At the HSE06 at r²SCAN's lattice level, an O–Sn defect pair (O_i–Sn_Si) in α-quartz silica (charge -2, C1 symmetry, atom: the defect's O, with 2 Si and 1 Sn as neighbours) shows a single-atom (Einstein) wavenumber (stiffest axis, with all other atoms held) of 696 cm-1.
At the RPBE at r²SCAN's lattice level, Si-site vanadium paired with a Si antisite on the C site in 4H-silicon carbide in P63mc (4H polytype, charge +1, C3v symmetry, atom: the defect's Si, with 3 Si and 1 V as neighbours) shows a single-atom (Einstein) wavenumber (stiffest axis, with all other atoms held) of 459 cm-1.